Relaxed structures from a DFT study of these cases:
- H2 adsorbed on a full inhibitor layer of trimethoxy(phenyl)silane (bound by SiPh(OMe)3 → SiC8H11O2* + CH3O*; 1.1 per nm²) on bare TiN(100)
- the reaction C8H11O2Si* + H2 → C8H12O2Si + H* at a full inhibitor layer of trimethoxy(phenyl)silane (bound by SiPh(OMe)3 → SiC8H11O2* + CH3O*; 1.1 per nm²) on bare TiN(100)

They can include metastable forms and reference structures, such as a clean host or a free molecule. Learned potentials proposed many of the starting structures, and made any amorphous part.

A slab (C18H28N80O6Si2Ti80), relaxed in r2SCAN+rVV10 with the first 80 atoms held:
214
Lattice="13.3585 0 0 0 13.3585 0 0 0 27.5" pbc="T T F"
N 0 0 6
N 6.679 0 6
Ti 4.676 0.668 6
Ti 11.355 0.668 6
N 2.672 1.336 6
N 9.351 1.336 6
Ti 0.668 2.004 6
Ti 7.347 2.004 6
N 5.343 2.672 6
N 12.023 2.672 6
Ti 3.34 3.34 6
Ti 10.019 3.34 6
N 1.336 4.008 6
N 8.015 4.008 6
Ti 6.011 4.676 6
Ti 12.691 4.676 6
N 4.008 5.343 6
N 10.687 5.343 6
Ti 2.004 6.011 6
Ti 8.683 6.011 6
N 0 6.679 6
N 6.679 6.679 6
Ti 4.676 7.347 6
Ti 11.355 7.347 6
N 2.672 8.015 6
N 9.351 8.015 6
Ti 0.668 8.683 6
Ti 7.347 8.683 6
N 5.343 9.351 6
N 12.023 9.351 6
Ti 3.34 10.019 6
Ti 10.019 10.019 6
N 1.336 10.687 6
N 8.015 10.687 6
Ti 6.011 11.355 6
Ti 12.691 11.355 6
N 4.008 12.023 6
N 10.687 12.023 6
Ti 2.004 12.691 6
Ti 8.683 12.691 6
Ti 0 0 8.112
Ti 6.679 0 8.112
N 4.676 0.668 8.112
N 11.355 0.668 8.112
Ti 2.672 1.336 8.112
Ti 9.351 1.336 8.112
N 0.668 2.004 8.112
N 7.347 2.004 8.112
Ti 5.343 2.672 8.112
Ti 12.023 2.672 8.112
N 3.34 3.34 8.112
N 10.019 3.34 8.112
Ti 1.336 4.008 8.112
Ti 8.015 4.008 8.112
N 6.011 4.676 8.112
N 12.691 4.676 8.112
Ti 4.008 5.343 8.112
Ti 10.687 5.343 8.112
N 2.004 6.011 8.112
N 8.683 6.011 8.112
Ti 0 6.679 8.112
Ti 6.679 6.679 8.112
N 4.676 7.347 8.112
N 11.355 7.347 8.112
Ti 2.672 8.015 8.112
Ti 9.351 8.015 8.112
N 0.668 8.683 8.112
N 7.347 8.683 8.112
Ti 5.343 9.351 8.112
Ti 12.023 9.351 8.112
N 3.34 10.019 8.112
N 10.019 10.019 8.112
Ti 1.336 10.687 8.112
Ti 8.015 10.687 8.112
N 6.011 11.355 8.112
N 12.691 11.355 8.112
Ti 4.008 12.023 8.112
Ti 10.687 12.023 8.112
N 2.004 12.691 8.112
N 8.683 12.691 8.112
N 6.682 0.006 10.235
Ti 4.662 0.639 10.205
N 2.675 1.337 10.234
N 9.348 1.338 10.242
Ti 0.663 1.991 10.213
Ti 7.361 2.029 10.221
N 5.341 2.665 10.236
N 12.015 2.671 10.24
Ti 9.994 3.332 10.225
Ti 3.342 3.354 10.228
N 1.336 4.007 10.233
Ti 6.023 4.684 10.226
Ti 12.691 4.669 10.221
N 4.013 5.341 10.239
N 10.687 5.342 10.234
Ti 2.018 6.018 10.227
Ti 8.674 5.985 10.212
N 6.676 6.682 10.233
N 13.356 6.677 10.235
Ti 4.663 7.344 10.249
Ti 11.35 7.35 10.2
N 2.674 8.022 10.241
N 9.352 8.012 10.233
Ti 0.683 8.676 10.226
Ti 7.344 8.678 10.217
N 5.344 9.347 10.237
N 12.027 9.35 10.232
Ti 3.355 10.031 10.221
Ti 10.025 10.034 10.222
N 1.332 10.688 10.237
N 8.009 10.692 10.236
Ti 5.984 11.359 10.214
Ti 12.673 11.373 10.228
N 10.687 12.027 10.23
Ti 2.026 12.682 10.213
Ti 8.702 12.701 10.232
N 0.005 13.355 10.234
Ti 11.35 0.669 10.258
N 8.011 4.01 10.265
N 4.008 12.021 10.263
Ti 2.679 1.363 12.228
Ti 5.376 2.659 12.216
Ti 12.076 2.771 12.229
Ti 1.328 4.001 12.224
Ti 10.663 5.356 12.223
Ti 6.792 6.661 12.221
Ti 13.344 6.651 12.225
Ti 9.365 8.05 12.223
Ti 12.051 9.329 12.221
Ti 5.389 9.457 12.229
Ti 1.336 10.69 12.217
Ti 8.018 10.678 12.219
Ti 0.106 13.342 12.232
Ti 6.665 13.321 12.218
N 4.679 0.678 12.335
Ti 9.229 1.403 12.278
N 10.033 3.349 12.344
N 6.005 4.685 12.348
Ti 3.955 5.211 12.272
Ti 2.543 8.063 12.277
N 3.341 10.023 12.345
Ti 10.643 11.883 12.267
N 0.668 2.006 12.359
N 7.319 1.994 12.38
N 3.338 3.314 12.403
N 12.688 4.685 12.4
N 1.996 6.009 12.372
N 8.701 6.03 12.352
N 11.353 7.343 12.381
N 0.646 8.685 12.41
N 7.349 8.685 12.367
N 10.019 9.993 12.404
N 6.027 11.362 12.358
N 12.699 11.353 12.379
N 2.006 12.692 12.359
N 8.675 12.69 12.366
Ti 8.004 4.021 12.511
Ti 3.973 12.037 12.515
N 11.363 0.672 12.573
N 4.687 7.358 12.566
Si 11.124 0.492 14.242
Si 4.445 7.204 14.236
O 8.053 4.098 14.423
O 4.097 12.111 14.421
O 9.719 1.321 14.532
O 4.159 5.594 14.532
O 2.982 7.959 14.505
O 10.767 12.247 14.509
H 6.069 12.595 14.824
H 9.58 5.43 14.853
H 0.269 12.519 14.875
H 5.82 4.426 15.012
H 12.181 10.833 15.037
H 4.896 0.55 15.065
H 7.109 6.213 15.142
C 0.369 0.2 15.182
C 12.604 1.045 15.195
H 9.922 3.721 15.205
C 9.128 4.482 15.209
C 5.033 12.816 15.154
H 1.712 6.536 15.318
C 5.796 7.943 15.251
H 8.363 0.032 15.428
H 7.957 1.779 15.438
H 4.217 3.776 15.447
C 4.831 4.675 15.404
C 7.006 7.254 15.444
H 1.172 8.234 15.403
H 4.809 9.865 15.448
C 11.271 11.292 15.436
C 1.634 0.666 15.533
C 2.03 7.567 15.492
H 2.482 13.35 15.471
C 8.755 1.045 15.552
C 12.785 2.379 15.59
H 11.94 3.061 15.595
C 5.72 9.296 15.624
H 10.51 10.522 15.561
C 1.786 1.992 15.924
C 0.684 2.846 15.958
C 8.099 7.894 16.019
H 2.765 2.359 16.207
H 9.024 7.348 16.171
C 6.816 9.927 16.204
H 4.976 12.557 16.223
H 0.808 3.879 16.263
H 8.817 4.646 16.253
H 4.921 5.107 16.404
C 8 9.226 16.408
H 11.49 11.766 16.396
H 9.214 1.147 16.538
H 2.464 7.66 16.491
H 6.745 10.966 16.499
H 8.843 9.717 16.88

A slab (C18H30N80O6Si2Ti80), relaxed in r2SCAN+rVV10 with the first 80 atoms held:
216
Lattice="13.3585 0 0 0 13.3585 0 0 0 27.5" pbc="T T F"
N 0 0 6
N 6.679 0 6
Ti 4.676 0.668 6
Ti 11.355 0.668 6
N 2.672 1.336 6
N 9.351 1.336 6
Ti 0.668 2.004 6
Ti 7.347 2.004 6
N 5.343 2.672 6
N 12.023 2.672 6
Ti 3.34 3.34 6
Ti 10.019 3.34 6
N 1.336 4.008 6
N 8.015 4.008 6
Ti 6.011 4.676 6
Ti 12.691 4.676 6
N 4.008 5.343 6
N 10.687 5.343 6
Ti 2.004 6.011 6
Ti 8.683 6.011 6
N 0 6.679 6
N 6.679 6.679 6
Ti 4.676 7.347 6
Ti 11.355 7.347 6
N 2.672 8.015 6
N 9.351 8.015 6
Ti 0.668 8.683 6
Ti 7.347 8.683 6
N 5.343 9.351 6
N 12.023 9.351 6
Ti 3.34 10.019 6
Ti 10.019 10.019 6
N 1.336 10.687 6
N 8.015 10.687 6
Ti 6.011 11.355 6
Ti 12.691 11.355 6
N 4.008 12.023 6
N 10.687 12.023 6
Ti 2.004 12.691 6
Ti 8.683 12.691 6
Ti 0 0 8.112
Ti 6.679 0 8.112
N 4.676 0.668 8.112
N 11.355 0.668 8.112
Ti 2.672 1.336 8.112
Ti 9.351 1.336 8.112
N 0.668 2.004 8.112
N 7.347 2.004 8.112
Ti 5.343 2.672 8.112
Ti 12.023 2.672 8.112
N 3.34 3.34 8.112
N 10.019 3.34 8.112
Ti 1.336 4.008 8.112
Ti 8.015 4.008 8.112
N 6.011 4.676 8.112
N 12.691 4.676 8.112
Ti 4.008 5.343 8.112
Ti 10.687 5.343 8.112
N 2.004 6.011 8.112
N 8.683 6.011 8.112
Ti 0 6.679 8.112
Ti 6.679 6.679 8.112
N 4.676 7.347 8.112
N 11.355 7.347 8.112
Ti 2.672 8.015 8.112
Ti 9.351 8.015 8.112
N 0.668 8.683 8.112
N 7.347 8.683 8.112
Ti 5.343 9.351 8.112
Ti 12.023 9.351 8.112
N 3.34 10.019 8.112
N 10.019 10.019 8.112
Ti 1.336 10.687 8.112
Ti 8.015 10.687 8.112
N 6.011 11.355 8.112
N 12.691 11.355 8.112
Ti 4.008 12.023 8.112
Ti 10.687 12.023 8.112
N 2.004 12.691 8.112
N 8.683 12.691 8.112
N 6.682 0.006 10.236
Ti 4.662 0.638 10.205
N 2.676 1.336 10.234
N 9.348 1.336 10.243
Ti 0.664 1.989 10.213
Ti 7.363 2.028 10.221
N 5.342 2.663 10.237
N 12.015 2.669 10.24
Ti 9.996 3.335 10.223
Ti 3.343 3.353 10.228
N 1.336 4.006 10.233
Ti 6.02 4.681 10.222
Ti 12.691 4.667 10.221
N 4.013 5.341 10.24
N 10.687 5.344 10.233
Ti 2.019 6.019 10.227
Ti 8.673 5.983 10.208
N 6.677 6.685 10.233
N 13.357 6.676 10.234
Ti 4.663 7.343 10.238
Ti 11.351 7.35 10.199
N 2.676 8.021 10.24
N 9.353 8.011 10.234
Ti 0.687 8.674 10.225
Ti 7.35 8.692 10.231
N 5.344 9.346 10.24
N 12.027 9.35 10.233
Ti 3.355 10.032 10.218
Ti 10.016 10.035 10.225
N 1.333 10.688 10.236
N 8.009 10.693 10.222
Ti 5.992 11.358 10.219
Ti 12.674 11.371 10.228
N 10.687 12.025 10.229
Ti 2.025 12.684 10.213
Ti 8.698 12.688 10.243
N 0.004 13.355 10.236
Ti 11.348 0.668 10.256
N 8.011 4.009 10.264
N 4.009 12.021 10.262
Ti 2.68 1.362 12.23
Ti 5.377 2.66 12.217
Ti 12.077 2.769 12.229
Ti 1.329 4 12.224
Ti 10.665 5.355 12.222
Ti 6.79 6.661 12.216
Ti 13.344 6.651 12.223
Ti 9.369 8.045 12.22
Ti 12.053 9.327 12.22
Ti 5.383 9.456 12.228
Ti 1.337 10.69 12.217
Ti 8.021 10.675 12.248
Ti 0.105 13.342 12.233
Ti 6.661 13.324 12.217
N 4.679 0.677 12.341
Ti 9.228 1.406 12.277
N 10.033 3.349 12.343
N 6.005 4.686 12.346
Ti 3.957 5.211 12.275
N 8.7 6.031 12.35
Ti 2.544 8.062 12.277
N 3.34 10.021 12.342
Ti 10.649 11.884 12.264
N 0.668 2.005 12.359
N 7.32 1.996 12.381
N 3.339 3.316 12.402
N 12.688 4.684 12.399
N 1.998 6.008 12.37
N 11.354 7.342 12.38
N 0.648 8.683 12.408
N 7.347 8.675 12.378
N 10.028 9.989 12.391
N 6.019 11.364 12.355
N 12.699 11.352 12.383
N 2.006 12.691 12.359
N 8.678 12.701 12.361
Ti 8.004 4.025 12.51
Ti 3.974 12.035 12.525
N 11.361 0.67 12.579
N 4.699 7.364 12.595
Si 11.114 0.491 14.246
Si 4.428 7.207 14.258
O 8.052 4.113 14.421
H 8.289 11.089 14.373
O 4.086 12.088 14.424
O 9.719 1.338 14.533
O 4.149 5.588 14.532
O 2.951 7.947 14.504
H 7.911 10.435 14.456
O 10.74 12.248 14.518
H 9.531 5.49 14.878
H 6.073 12.337 14.941
H 0.252 12.496 14.891
H 5.066 0.443 15.047
H 5.847 4.476 15.028
H 7.152 6.331 15.066
H 12.078 10.774 15.067
C 0.362 0.181 15.18
C 12.601 1.032 15.194
H 9.938 3.787 15.187
C 9.116 4.517 15.212
H 1.631 6.523 15.23
C 5.061 12.706 15.191
H 7.974 1.846 15.445
H 4.262 3.749 15.398
C 4.837 4.674 15.398
C 5.703 7.921 15.387
H 1.157 8.232 15.432
H 2.48 13.331 15.437
H 8.336 0.09 15.45
C 1.634 0.649 15.505
C 6.95 7.29 15.543
C 1.989 7.529 15.47
C 11.217 11.311 15.477
C 8.755 1.094 15.561
C 12.793 2.371 15.566
H 11.95 3.057 15.57
H 10.416 10.6 15.682
C 1.796 1.98 15.87
C 0.699 2.839 15.908
H 4.551 9.683 15.877
C 5.49 9.156 16.021
H 2.781 2.349 16.13
H 0.832 3.877 16.194
H 8.803 4.642 16.26
C 7.946 7.872 16.318
H 4.901 12.511 16.262
H 4.88 5.082 16.41
H 8.902 7.372 16.428
H 11.51 11.819 16.399
H 9.223 1.193 16.544
H 2.429 7.536 16.471
C 6.483 9.723 16.813
C 7.708 9.082 16.964
H 6.304 10.674 17.301
H 8.48 9.527 17.582

A slab (C18H30N80O6Si2Ti80), relaxed in r2SCAN+rVV10 with the first 80 atoms held:
216
Lattice="13.3585 0 0 0 13.3585 0 0 0 27.5" pbc="T T F"
N 0 0 6
N 6.679 0 6
Ti 4.676 0.668 6
Ti 11.355 0.668 6
N 2.672 1.336 6
N 9.351 1.336 6
Ti 0.668 2.004 6
Ti 7.347 2.004 6
N 5.343 2.672 6
N 12.023 2.672 6
Ti 3.34 3.34 6
Ti 10.019 3.34 6
N 1.336 4.008 6
N 8.015 4.008 6
Ti 6.011 4.676 6
Ti 12.691 4.676 6
N 4.008 5.343 6
N 10.687 5.343 6
Ti 2.004 6.011 6
Ti 8.683 6.011 6
N 0 6.679 6
N 6.679 6.679 6
Ti 4.676 7.347 6
Ti 11.355 7.347 6
N 2.672 8.015 6
N 9.351 8.015 6
Ti 0.668 8.683 6
Ti 7.347 8.683 6
N 5.343 9.351 6
N 12.023 9.351 6
Ti 3.34 10.019 6
Ti 10.019 10.019 6
N 1.336 10.687 6
N 8.015 10.687 6
Ti 6.011 11.355 6
Ti 12.691 11.355 6
N 4.008 12.023 6
N 10.687 12.023 6
Ti 2.004 12.691 6
Ti 8.683 12.691 6
Ti 0 0 8.112
Ti 6.679 0 8.112
N 4.676 0.668 8.112
N 11.355 0.668 8.112
Ti 2.672 1.336 8.112
Ti 9.351 1.336 8.112
N 0.668 2.004 8.112
N 7.347 2.004 8.112
Ti 5.343 2.672 8.112
Ti 12.023 2.672 8.112
N 3.34 3.34 8.112
N 10.019 3.34 8.112
Ti 1.336 4.008 8.112
Ti 8.015 4.008 8.112
N 6.011 4.676 8.112
N 12.691 4.676 8.112
Ti 4.008 5.343 8.112
Ti 10.687 5.343 8.112
N 2.004 6.011 8.112
N 8.683 6.011 8.112
Ti 0 6.679 8.112
Ti 6.679 6.679 8.112
N 4.676 7.347 8.112
N 11.355 7.347 8.112
Ti 2.672 8.015 8.112
Ti 9.351 8.015 8.112
N 0.668 8.683 8.112
N 7.347 8.683 8.112
Ti 5.343 9.351 8.112
Ti 12.023 9.351 8.112
N 3.34 10.019 8.112
N 10.019 10.019 8.112
Ti 1.336 10.687 8.112
Ti 8.015 10.687 8.112
N 6.011 11.355 8.112
N 12.691 11.355 8.112
Ti 4.008 12.023 8.112
Ti 10.687 12.023 8.112
N 2.004 12.691 8.112
N 8.683 12.691 8.112
N 0.003 -0.001 10.237
N 6.684 0.006 10.237
Ti 4.668 0.639 10.203
Ti 11.35 0.676 10.207
N 2.673 1.338 10.236
Ti 0.647 1.997 10.236
Ti 7.369 2.027 10.226
N 5.346 2.663 10.237
N 12.013 2.666 10.234
Ti 10.008 3.326 10.245
Ti 3.345 3.352 10.223
N 1.336 4.006 10.233
Ti 6.023 4.683 10.225
Ti 12.686 4.657 10.223
N 4.014 5.34 10.24
N 10.685 5.341 10.232
Ti 2.02 6.02 10.223
Ti 8.67 5.979 10.213
N 6.676 6.679 10.233
N 13.357 6.676 10.232
Ti 11.35 7.35 10.198
N 2.675 8.023 10.238
N 9.352 8.011 10.231
Ti 0.684 8.679 10.221
Ti 7.344 8.676 10.215
N 5.343 9.346 10.235
N 12.027 9.35 10.23
Ti 3.355 10.029 10.224
Ti 10.025 10.033 10.218
N 1.332 10.69 10.233
N 8.009 10.691 10.234
Ti 5.982 11.36 10.218
Ti 12.669 11.375 10.229
N 10.687 12.032 10.227
Ti 2.027 12.684 10.21
Ti 8.705 12.703 10.233
N 9.354 1.336 10.254
N 8.015 4.006 10.268
Ti 4.663 7.341 10.253
N 4.007 12.021 10.263
Ti 2.68 1.363 12.225
Ti 5.379 2.657 12.218
Ti 1.336 4.007 12.22
Ti 10.659 5.365 12.218
Ti 6.788 6.657 12.223
Ti 13.346 6.654 12.22
Ti 9.362 8.05 12.219
Ti 12.052 9.327 12.217
Ti 5.396 9.454 12.227
Ti 1.333 10.692 12.211
Ti 8.017 10.677 12.216
Ti 0.097 13.344 12.228
Ti 6.666 13.32 12.22
N 4.678 0.676 12.342
Ti 9.241 1.392 12.299
Ti 12.074 2.781 12.269
N 6.007 4.68 12.346
Ti 3.962 5.215 12.276
Ti 2.539 8.06 12.273
Ti 10.639 11.877 12.265
N 0.677 2.007 12.392
N 7.329 1.989 12.383
N 3.344 3.316 12.4
N 10.025 3.349 12.358
N 12.694 4.702 12.367
N 1.997 6.009 12.362
N 8.699 6.03 12.353
N 11.352 7.345 12.381
N 0.644 8.687 12.403
N 7.35 8.683 12.361
N 3.338 10.022 12.35
N 10.016 9.99 12.392
N 6.025 11.362 12.361
N 12.696 11.351 12.375
N 1.998 12.695 12.362
N 8.678 12.688 12.362
Ti 8.006 4.015 12.524
Ti 3.971 12.037 12.504
N 4.679 7.355 12.555
N 11.403 0.663 12.705
Si 4.44 7.246 14.235
Si 11.082 0.38 14.342
H 11.657 3.31 14.322
H 12.341 3.001 14.441
O 8.025 4.083 14.436
O 4.056 12.072 14.428
O 4.182 5.63 14.509
O 2.978 7.99 14.499
O 10.662 12.123 14.49
H 0.411 12.696 14.521
O 9.682 1.238 14.597
H 5.998 12.697 14.794
H 9.698 5.239 14.852
H 5.687 4.335 15.11
H 2.814 9.974 15.082
H 10.721 10.196 15.131
H 12.306 11.002 15.102
H 4.734 0.522 15.18
H 7.017 6.153 15.202
C 5.836 7.978 15.194
H 5.026 10 15.216
C 4.961 12.8 15.179
C 0.312 0.078 15.318
C 9.081 4.414 15.267
C 11.245 11.13 15.332
H 8.245 13.302 15.343
H 7.885 1.697 15.435
H 9.754 3.561 15.434
C 6.998 7.219 15.42
C 2.559 8.974 15.447
C 5.884 9.364 15.428
C 8.657 0.936 15.547
C 4.726 4.717 15.467
C 12.439 0.699 15.568
H 4.015 3.898 15.579
H 1.478 8.881 15.558
H 2.375 13.211 15.832
C 8.157 7.823 15.899
C 7.045 9.96 15.912
C 1.441 0.345 16.083
H 9.044 7.224 16.071
H 7.063 11.027 16.099
C 8.175 9.189 16.159
H 4.977 12.456 16.226
H 8.719 4.753 16.251
H 4.861 5.218 16.429
H 3.041 8.8 16.411
H 11.131 11.41 16.382
H 9.061 0.963 16.563
H 9.071 9.654 16.552
C 12.364 1.581 16.652
H 11.431 2.094 16.867
C 1.342 1.236 17.146
C 0.122 1.842 17.437
H 2.214 1.457 17.751
H 0.046 2.532 18.269

A slab (C18H28N80O6Si2Ti80), relaxed in r2SCAN+rVV10 with the first 80 atoms held:
214
Lattice="13.3585 0 0 0 13.3585 0 0 0 27.5" pbc="T T F"
N 0 0 6
N 6.679 0 6
Ti 4.676 0.668 6
Ti 11.355 0.668 6
N 2.672 1.336 6
N 9.351 1.336 6
Ti 0.668 2.004 6
Ti 7.347 2.004 6
N 5.343 2.672 6
N 12.023 2.672 6
Ti 3.34 3.34 6
Ti 10.019 3.34 6
N 1.336 4.008 6
N 8.015 4.008 6
Ti 6.011 4.676 6
Ti 12.691 4.676 6
N 4.008 5.343 6
N 10.687 5.343 6
Ti 2.004 6.011 6
Ti 8.683 6.011 6
N 0 6.679 6
N 6.679 6.679 6
Ti 4.676 7.347 6
Ti 11.355 7.347 6
N 2.672 8.015 6
N 9.351 8.015 6
Ti 0.668 8.683 6
Ti 7.347 8.683 6
N 5.343 9.351 6
N 12.023 9.351 6
Ti 3.34 10.019 6
Ti 10.019 10.019 6
N 1.336 10.687 6
N 8.015 10.687 6
Ti 6.011 11.355 6
Ti 12.691 11.355 6
N 4.008 12.023 6
N 10.687 12.023 6
Ti 2.004 12.691 6
Ti 8.683 12.691 6
Ti 0 0 8.112
Ti 6.679 0 8.112
N 4.676 0.668 8.112
N 11.355 0.668 8.112
Ti 2.672 1.336 8.112
Ti 9.351 1.336 8.112
N 0.668 2.004 8.112
N 7.347 2.004 8.112
Ti 5.343 2.672 8.112
Ti 12.023 2.672 8.112
N 3.34 3.34 8.112
N 10.019 3.34 8.112
Ti 1.336 4.008 8.112
Ti 8.015 4.008 8.112
N 6.011 4.676 8.112
N 12.691 4.676 8.112
Ti 4.008 5.343 8.112
Ti 10.687 5.343 8.112
N 2.004 6.011 8.112
N 8.683 6.011 8.112
Ti 0 6.679 8.112
Ti 6.679 6.679 8.112
N 4.676 7.347 8.112
N 11.355 7.347 8.112
Ti 2.672 8.015 8.112
Ti 9.351 8.015 8.112
N 0.668 8.683 8.112
N 7.347 8.683 8.112
Ti 5.343 9.351 8.112
Ti 12.023 9.351 8.112
N 3.34 10.019 8.112
N 10.019 10.019 8.112
Ti 1.336 10.687 8.112
Ti 8.015 10.687 8.112
N 6.011 11.355 8.112
N 12.691 11.355 8.112
Ti 4.008 12.023 8.112
Ti 10.687 12.023 8.112
N 2.004 12.691 8.112
N 8.683 12.691 8.112
N 6.682 0.005 10.235
Ti 4.663 0.64 10.205
N 2.676 1.337 10.234
N 9.349 1.339 10.242
Ti 0.665 1.99 10.213
Ti 7.361 2.027 10.221
N 5.342 2.665 10.236
N 12.015 2.67 10.24
Ti 9.995 3.333 10.225
Ti 3.343 3.353 10.227
N 1.336 4.007 10.232
Ti 6.022 4.685 10.225
Ti 12.69 4.668 10.22
N 4.013 5.341 10.239
N 10.686 5.343 10.234
Ti 2.018 6.02 10.227
Ti 8.673 5.984 10.212
N 6.676 6.682 10.232
N 13.356 6.677 10.234
Ti 4.662 7.343 10.247
Ti 11.351 7.35 10.201
N 2.674 8.022 10.24
N 9.353 8.011 10.233
Ti 0.683 8.676 10.226
Ti 7.345 8.678 10.217
N 5.344 9.346 10.238
N 12.027 9.35 10.233
Ti 3.355 10.03 10.22
Ti 10.025 10.032 10.221
N 1.333 10.688 10.237
N 8.009 10.692 10.236
Ti 5.984 11.36 10.214
Ti 12.673 11.373 10.229
N 10.686 12.025 10.23
Ti 2.026 12.683 10.213
Ti 8.703 12.701 10.232
N 0.005 13.356 10.234
Ti 11.349 0.667 10.254
N 8.011 4.009 10.265
N 4.008 12.021 10.263
Ti 2.679 1.364 12.229
Ti 5.377 2.658 12.217
Ti 12.077 2.77 12.228
Ti 1.328 4 12.223
Ti 10.663 5.356 12.223
Ti 6.791 6.662 12.22
Ti 13.343 6.652 12.224
Ti 9.365 8.049 12.223
Ti 12.051 9.329 12.221
Ti 5.39 9.456 12.229
Ti 1.336 10.69 12.218
Ti 8.018 10.678 12.219
Ti 0.106 13.342 12.231
Ti 6.665 13.321 12.218
N 4.679 0.678 12.335
Ti 9.229 1.403 12.278
N 10.033 3.349 12.344
N 6.005 4.685 12.348
Ti 3.956 5.21 12.272
Ti 2.544 8.064 12.276
N 3.341 10.023 12.346
Ti 10.643 11.884 12.267
N 0.668 2.006 12.359
N 7.32 1.994 12.38
N 3.338 3.315 12.403
N 12.688 4.684 12.399
N 1.997 6.009 12.371
N 8.7 6.031 12.351
N 11.353 7.343 12.381
N 0.646 8.684 12.409
N 7.348 8.685 12.367
N 10.019 9.993 12.403
N 6.027 11.361 12.359
N 12.698 11.353 12.38
N 2.006 12.692 12.359
N 8.675 12.69 12.366
Ti 8.004 4.022 12.511
Ti 3.973 12.037 12.514
N 11.365 0.672 12.575
N 4.688 7.359 12.569
Si 11.124 0.492 14.243
Si 4.44 7.204 14.238
O 8.054 4.098 14.423
O 4.099 12.111 14.42
O 9.719 1.322 14.532
O 4.161 5.592 14.533
O 2.973 7.951 14.507
O 10.766 12.247 14.509
H 6.074 12.576 14.829
H 9.571 5.439 14.86
H 0.267 12.515 14.869
H 5.83 4.435 15.016
H 12.173 10.828 15.039
H 4.913 0.546 15.058
H 7.112 6.224 15.12
C 0.37 0.197 15.174
C 12.606 1.042 15.193
H 9.931 3.73 15.19
C 9.13 4.482 15.207
H 1.673 6.507 15.232
C 5.039 12.811 15.153
C 5.788 7.945 15.255
H 8.367 0.033 15.434
H 7.953 1.779 15.43
H 4.23 3.774 15.446
C 4.837 4.678 15.406
C 7.004 7.262 15.435
H 1.159 8.207 15.405
C 11.266 11.292 15.438
H 2.485 13.345 15.447
C 1.638 0.662 15.515
C 2.005 7.523 15.466
H 4.791 9.858 15.483
C 8.754 1.049 15.552
C 12.791 2.377 15.583
H 11.947 3.06 15.593
C 5.706 9.292 15.648
H 10.502 10.525 15.564
C 1.794 1.989 15.9
C 0.694 2.844 15.939
C 8.096 7.9 16.012
H 2.776 2.356 16.175
H 0.822 3.879 16.24
H 9.024 7.359 16.152
C 6.802 9.923 16.23
H 4.974 12.558 16.223
H 8.823 4.63 16.254
H 4.921 5.109 16.406
C 7.99 9.226 16.42
H 11.488 11.766 16.396
H 9.21 1.161 16.539
H 2.431 7.553 16.472
H 6.725 10.958 16.54
H 8.832 9.715 16.894
